Task: estimate the r2SCAN+rVV10 result for the 5-cation-layer free-standing R3 HfO2(111) slab (indexed on a 5.1 × 5.1 × 5.1 Å cell, at +1.5% biaxial strain, bare, faces named by its polarization as cut) (remark: not checked against measurements; the film left that phase as it relaxed, and what it became depends on the search).
Answer: effective coordination number CN_eff for cation plane 1, starting from the surface with positive polarization charge 5.6, effective coordination number CN_eff for cation plane 2, starting from the surface with positive polarization charge 6.7, effective coordination number CN_eff for cation plane 3, starting from the surface with positive polarization charge 6.6, effective coordination number CN_eff for cation plane 4, starting from the surface with positive polarization charge 6.7 and effective coordination number CN_eff for cation plane 5, starting from the surface with positive polarization charge 5.7

Task: estimate the rev-vdW-DF2 with HSE06 band edges result for Se on Ge's site in zinc-blende GeSi [F-43m] (with the pure elements as reservoirs) (remark: not checked against measurements).
Answer: defect formation enthalpy with the Fermi energy at midgap 1.48 eV and q minimizing the formation energy E_f(q) at E_F = E_g/2 above the VBM 1 e

Task: estimate the CCSD(T)//ωB97X-D3(BJ) result for the gas-phase electron-impact dissociative ionization GeHFCl + e⁻ → Cl⁺ + GeHF + 2e⁻ (remark: not checked against measurements).
Answer: minimum energy thermochemically required for the reaction at 0 K 15.40 eV

Q: What does DD-RSH-CAM give for Al_{Ca} in cubic calcium fluoride?
A: The shortest Al–F separation, defect charge +1 is 1.71 Å, the Al displacement from the ideal lattice site, charge state +1 is 0.07 Å, the shortest Al–F separation, defect charge -1 is 2.38 Å and the Al displacement from the ideal lattice site, charge state -1 is 0.10 Å.

Task: estimate the ωB97M-V/SMD//B3LYP-D4 result for the Ga–O bond-breaking reaction between the Ga silicate model cluster [Ga(OH)3-OSi(OH)3]⁻ and HF2⁻ in aqueous medium (3 further explicit waters, etchant at 1 mol/L, a path on which the metal first binds the new group) (remark: this method missed its lab check; continuum solvation is poor at so high a charge; the metal has fewer neighbors than in many solids, so may react far more easily than its film; the metal may hold too few waters; ωB97M-V's barriers on metals are below measured ones; forms with a further bridge, which can be much lower, were left out).
Answer: contribution of the gas-phase electronic energy to Δ‡G at T = 25 °C 63.0 kJ/mol, continuum solvation contribution to the Gibbs energy of activation at 25 °C -11.6 kJ/mol, zero-point vibrational energy (ZPVE) contribution to the Gibbs energy of activation at 25 °C -7.3 kJ/mol, thermal enthalpy term in the activation free energy at 25 °C 1.1 kJ/mol and entropic barrier −TΔS‡ at 25 °C -2.4 kJ/mol

Task: estimate the ωB97X-D3(BJ) result for gaseous CF3COOH⁻ (doublet, anion of: trifluoroacetic acid) (remark: the ion is at best metastable).
Answer: zero-point energy 0.970 eV, lowest harmonic vibrational frequency 84 1/cm and largest harmonic wavenumber 3800 1/cm

Task: estimate the r2SCAN+rVV10 on r2SCAN geometries result for an isolated Zn atom dissolved in bond-switching-generated amorphous SiO2 of standard density (Fermi level at mid-gap) (remark: not checked against measurements; the glass is a bond-switching model; no lower charge was tried).
Answer: equilibrium charge state 0.00 e

Q: What does PBEsol ΔSCF on r2SCAN+rVV10 geometries give for a Ta atom (bonded to 5 F, and to O of the surface) of intact adsorbed TaF5 on Ru(0001) with a quarter monolayer of atomic oxygen adsorbed at hcp hollows in a (2×2) arrangement (coverage 0.99 per nm²) (remark: not checked against measurements; less sure for a transition metal in a compound)?
A: The E_B(Ta 4f7/2) + Φ(adsorbate-free surface) − E_B(Ta 4f7/2 of Ta bonded to 5 F in gas-phase TaF5) is -4.00 eV.

Q: What does RPBE//rev-vdW-DF2 give for the conversion of adsorbed Ti(NH2)F4 to adsorbed Ti(HF)(NH)F3 on the N/Ti-terminated TiN(100) surface (remark: this method puts whole depositions too far uphill)?
A: The energy of reaction with all species adsorbed separately is 1.63 eV.

Q: What does PBE0-D3(BJ)//ωB97X-D3(BJ) give for the gas-phase electron-impact dissociative ionization HOBr + e⁻ → H⁺ + BrO + 2e⁻ (remark: not checked against measurements)?
A: The minimum energy thermochemically required for the reaction at 0 K is 17.57 eV.

Task: estimate the r2SCAN+rVV10 result for perovskite SrTiO3:Ba (4 Ba_Sr per 8 f.u.) (one quasi-random cell, (001) film clamped to the lattice of SrMoO3, space group Cc) (remark: not checked against measurements; for one orientation of the dopants).
Answer: strain energy relative to the unstrained cell 0.7 meV per formula unit, average in-plane stress (tensile positive) 0.4 GPa and biaxial misfit strain (+ tensile, − compressive) 0.27 %

Task: estimate the r2SCAN molecular dynamics result for one impact of a neutral 50 eV Ar atom on bare Si(100), with buckled dimers (p(2×2)) (incident along the normal, on a line that passes 1.79 Å from Si at the top and 0.84 Å from Si 1.4 Å below the top, slab at 0 K, depths below the host's highest atom, negative above it) (remark: one trajectory, not a mean).
Answer: ΔE_pot(t = 0.8 fs) 0.01 eV, ΔE_pot(t = 5 fs) 0.12 eV, ΔE_pot(t = 9.2 fs) 0.60 eV, ΔE_pot(t = 13.4 fs) 2.00 eV, ΔE_pot(t = 17.8 fs) 4.98 eV and ΔE_pot(t = 22.3 fs) 9.58 eV

Q: What does ωB97X-V give for the abstraction reaction Ni(dmap)2(g) + H(g) → Ni(CH3N(CH2)CH2CH(CH3)O)(dmap)(g) + H2(g) (dmap: 1-dimethylamino-2-propoxide) (remark: spin-contaminated)?
A: The net atomic charge of Ni in the first product by Hirshfeld partitioning is 0.27 e.

Task: estimate the DFT (PBEsol) result for Rh-site Si impurity at the 60° dislocation (b = 1/2⟨110⟩) in rhodium [No. 225] (Burgers vector 1/2⟨110⟩, line along ⟨110⟩, glide plane (111), one defect per 8.0 Å of line).
Answer: shortest interatomic distance to Si at the core 2.45 Å, Löwdin charge on Si at the dislocation core -0.20 e, distance of the lowest-energy site from the dislocation core centre 3.0 Å and percentage excess in Voronoi volume at its preferred site in the pristine core -2.5 %

Task: estimate the rev-vdW-DF2 result for the SiH4 adsorbate on a Mo/Si-terminated (110) slab of tetragonal MoSi2.
Answer: ΔE_ZPE upon adsorption -0.04 eV, adsorbate net charge from Bader charge analysis -0.42 e, work function shift on adsorption at 1 adsorbate per 1.25 nm² 0.17 eV and largest harmonic frequency of the adsorbed species 2072 1/cm

Task: estimate the HSE06-D3(BJ)//r2SCAN+rVV10 result for (dimethylamino)trimethylsilane adsorbed on (3 NH2 + 1 NH3) per 4 top Al atoms on AlN(0001) (1.00 nm² cell) (remark: not checked against measurements; the polar slab has an unscreened field).
Answer: adsorption energy of the intact molecule, negative when bound -0.64 eV